DFT results

wurtzite CdSe [P6_3mc], substitutional Bi on the Se site by r²SCAN+rVV10 → Bader charge of the Bi atom (defect charge +3) 0.64 e, Bader charge of the Bi atom (defect charge +1) -0.12 e, Bader charge of the Bi atom (defect charge 0) -0.33 e, Bader charge of the Bi atom (defect charge -1) -0.51 e